HSE06 + one-dimensional multiphonon theory run on 4H-silicon carbide, O interstitial defect complexed with a Si vacancy, at a hexagonal (h) Si lattice site, total spin moment 0 μB in the 0 charge state and 1 μB in the -1 charge state (remark: the same atoms are lower as another defect; the spin is unsure; may be a broken-symmetry spin state; from an extrapolated curve; other routes probably dominate; such values missed their lab check badly, and real capture can be far faster) finished: direct nonradiative multiphonon hole capture cross section at room temperature, initial charge state -1 = 3.3e-22 cm², direct nonradiative multiphonon hole capture cross section at T = 150 K, initial charge state -1 = 1.5e-22 cm², direct nonradiative multiphonon hole capture cross section at T = 450 K, initial charge state -1 = 1.2e-21 cm², C_p (300 K, direct multiphonon capture, defect charge q = -1 before capture) = 3e-15 cm³/s, E_a of the hole-capture cross-section σ_p(T) around 300 K (initial charge state q = -1) = 0.06 eV